First-principles data

Within r2SCAN meta-GGA, KSn4(PO4)3 (#161) is found to have a static dielectric constant of 6.8. Within r2SCAN meta-GGA, Sc2In4O9 (#165) is found to have a static dielectric constant of 14.2. Li3MnO4 (lithium manganate(V)) (#31) was studied in r²SCAN+U and HSE06, where its static dielectric constant equals 6.8. Within r²SCAN+U and HSE06, ZnMnIrO6 (#163) is found to have a static dielectric constant of 24.4. BaNd2ZnO5 (I4/mcm) was studied in r2SCAN meta-GGA, where its static dielectric constant equals 24.3. In experiments on BaNd2ZnO5 (I4/mcm), the static permittivity is 22.6 (ceramic, at 8.9 GHz). Within r2SCAN meta-GGA, Cd5(BO3)3F (#8) is found to have a static dielectric constant of 12.2. Within r2SCAN meta-GGA, Sr2MgHfS5 (#36) is found to have a static dielectric constant of 22.3. Within r2SCAN meta-GGA, Ta2Pt3Se8 (Pbam) is found to have a static dielectric constant of 14.2. FeTaO4 (iron(III) tantalate) (#13) was studied in r²SCAN+U and HSE06, where its static dielectric constant equals 25.8. Within r2SCAN meta-GGA, CuGa2AsS2 (#119) is found to have a static dielectric constant of 12.1. GaSiO3 (P-31m) was studied in r2SCAN meta-GGA, where its static dielectric constant equals 7.8. Within r²SCAN+U+rVV10 and HSE06, CoSb2S2O4F12 (#2) is found to have a static dielectric constant of 4.2. CaBiCoO5 (#14) was studied in r²SCAN+U and HSE06, where its static dielectric constant equals 12.1. Rb3Nb(O2)4 (rubidium tetraperoxoniobate) (#121) was studied in r2SCAN meta-GGA, where its static dielectric constant equals 8.2. Within r2SCAN meta-GGA, Er2O2Se (P-3m1) is found to have a static dielectric constant of 13.1. Within r²SCAN+U and HSE06, BaNiP2O7 (barium nickel pyrophosphate) (#2) is found to have a static dielectric constant of 7.8. Within r²SCAN and r²SCAN+rVV10, BaSr2CaSb2O (I4mm) is found to have a static dielectric constant of 17.5. Within r²SCAN and HSE06, ZnMnS2 (P3m1) is found to have a static dielectric constant of 8.0. Within r2SCAN meta-GGA, Sr2Sn (#62) is found to have a static dielectric constant of 23.7. TlCuHfS3 (#63) was studied in r2SCAN meta-GGA, where its static dielectric constant equals 35.5. MnGaO3 (#63) was studied in r²SCAN+U and HSE06, where its static dielectric constant equals 13.6. Within r2SCAN meta-GGA, Ho(CH3ON)2(HCO2)3 (#5) is found to have a static dielectric constant of 6.2. LaSiP3 (P21/c) was studied in r2SCAN meta-GGA, where its static dielectric constant equals 17.8. Within r²SCAN+U and HSE06, NiCo4VS8 (#160) is found to have a static dielectric constant of 14.4. Cs2ReCl6 (Fm-3m) was studied in r²SCAN+rVV10 and HSE06, where its static dielectric constant equals 5.0. NaI3O8 (#81) was studied in r2SCAN meta-GGA, where its static dielectric constant equals 14.1. Within r²SCAN+U and HSE06, Sr4MnRuO8 (#65) is found to have a static dielectric constant of 20.8. Ba3ZnNb2O9 (barium zinc niobate) (#164) was studied in r2SCAN meta-GGA, where its static dielectric constant equals 52.1. When Ba3ZnNb2O9 (phase not stated) is measured, the static permittivity is 40 (ceramic, at 11 GHz). Within r²SCAN+U and HSE06, Na4CoO4 (#2) is found to have a static dielectric constant of 6.8. Sr4Hf3SnO12 (#2) was studied in r2SCAN meta-GGA, where its static dielectric constant equals 24.7. Within r²SCAN and r²SCAN+rVV10, Ba3Hf2Se7 (#139) is found to have a static dielectric constant of 47.0. Within r²SCAN and r²SCAN+rVV10, CaBi2O4 (#12) is found to have a static dielectric constant of 26.2.